Calculated properties

Crystal, Symmetry, System, Method, Result
La5ScAs2S, #8, -, PBEsol, density of states within about 0.4 eV of the Fermi level 1.068 states/eV per atom; shear modulus (Hill average) 22.22 GPa; Young's modulus (Hill average) 57.82 GPa; highest zone-centre vibration of the computed cell 284.4 cm⁻¹; energy of mixing from Sc6As2S and La6As2S in the C2/m structure 43.88 meV/atom; Poisson's ratio (Hill average) 0.301
Nb3V8Mo, #156, "Ta on the Nb site (next to 4 Nb and 12 V), 1/9 substitution", HSE06, density of states within about 0.4 eV of the Fermi level 0.548 states/eV per atom
SrMoF6, I4/m, "(110) surface, 4.3 Å film", AM05, spin polarisation near the Fermi level 100 %; largest spin moment on one atom 1.554 μB
IrAgCu6, #123, "neutral antisite Cu on the Ir sublattice, vs. pure elements, 32 atoms/cell", PBEsol, formation energy -0.63 eV